We ran r2SCAN on an In atom (bonded to 6 O; 2.89 Å from the defect) at interstitial H (charge +1; as a hydroxyl; nearest metals Ga at 2.5 Å, Ga at 2.6 Å, Ga at 2.7 Å, In at 2.8 Å and Zn at 2.8 Å) in non-crystalline InGaZnO₄ formed by cooling at 270 kelvin per picosecond (remark: not checked against measurements; a learned potential made the glass; without the cell's charged background, about 0.2 eV higher per unit of positive charge; with the core hole its sign may differ) and found that its initial-state indium 1s core-electron binding energy minus its mean value in the film without defects is 0.00 eV and its initial-state In 1s core-level binding energy shift relative to the same atom in the defect-free structure is 0.06 eV.